Simulation summary

When the (100) face of orthorhombic ScTiIr intermetallic [Pnma] (9.7 Å film) is calculated with r²SCAN+SOC, the electronic DOS in a window of about ±0.2 eV centered on the Fermi energy is 0.957 states/eV per atom. We ran r2SCAN on the (101) face of tetragonal copper aluminum selenide CuAl2Se4 [I-42m] (9.5 Å film) and found that its electronic DOS in a window of about ±0.2 eV centered on the Fermi energy is 0.760 states/eV per atom. We ran HSE06 on the (10-10) face of hexagonal Hf6PdGa2 intermetallic [P-62m] (20.2 Å film) and found that its electronic DOS in a window of about ±0.2 eV centered on the Fermi energy is 0.609 states/eV per atom. When rhombohedral Mg2Sc2Ag3 intermetallic [R-3m] is calculated with PBEsol, the electronic DOS in a window of about ±0.2 eV centered on the Fermi energy is 0.550 states/eV per atom.